Computed values

When Ga-site In paired with Ga-site Zn in GaN (charge 0, spin 1/2, about Cs symmetry, nucleus: Ga with 4 N at 1.94 to 1.96 Å, 1.94 Å from the atom with the most spin) is calculated with PBEsol on HSE06 geometries, the quadrupole coupling eQVzz/h of ⁶⁹Ga is 8.60 MHz and the net spin on the atom (in its Voronoi cell) is -0.002 electrons.